Computed values

DD-r2SCAN run on baddeleyite-type HfO2, In_Hf-V_O complex, on O bonded to 3 Hf at 2.08 Å on average, magnetization 0 μB per cell at charge -1 and 1 μB per cell at charge -2 (remark: such values missed their lab check) finished: relaxation energy in charge state -1, from the equilibrium geometry of charge state -2 = 0.94 eV, Huang–Rhys S of the final charge state -1 after a vertical transition at the geometry of charge state -2 = 25, ħω_eff, charge state q = -1, along the -1/-2 configuration coordinate = 31 meV, relaxation energy in charge state -2, from the equilibrium geometry of charge state -1 = 0.83 eV, Huang–Rhys S of the final charge state -2 after a vertical transition at the geometry of charge state -1 = 22, ħω_eff, charge state q = -2, along the -1/-2 configuration coordinate = 30 meV